Calculated properties

## HfF4(100) carrying one additional HfF4 formula unit, reaction Hf* + 4 F* + 3 Al(CH3)3(g) → HfF(CH3)3(g) + 3 AlF(CH3)2(g) at the added Hf atom (originally bonded to 6 F), 1.52 nm² cell
RPBE//r2SCAN+rVV10 results
remark: r2SCAN+rVV10 missed its lab check on which materials etch
overall reaction energy per atom removed: 0.71 eV